DFT results

Task: estimate the BEEF-vdW result for Ga3AlSbAs3 [P3m1].
Answer: calculated bandgap 0.0 eV